Calculated properties

1. rhombohedral ordered Sn0.5Ge2.5N4 in R-3m, no. 166, -2.4% biaxial strain in the (11-20) plane, other dimensions held: r2SCAN conduction-band effective mass 0.30 m_e